Calculated properties

At the r2SCAN meta-GGA level, Mg2CuGa6 [C2/m] (remark: metallic, and in good metals electrons carry most of the heat) shows a bulk-to-shear modulus ratio of 5.45, a longitudinal speed of sound of 3.92 km/s, a transverse sound velocity of 1.50 km/s, an average elastic wave velocity v_m of 1.71 km/s, a Θ_D of 196 K and a theoretical minimum κ_L of 0.57 W/(m K).
At the r2SCAN meta-GGA level, Y2Hf2N3 [#12] (remark: metallic, and in good metals electrons carry most of the heat) shows a bulk-to-shear modulus ratio of 1.46, a longitudinal speed of sound of 5.93 km/s, a transverse sound velocity of 3.55 km/s, an average elastic wave velocity v_m of 3.93 km/s, a Θ_D of 472 K and a theoretical minimum κ_L of 1.2 W/(m K).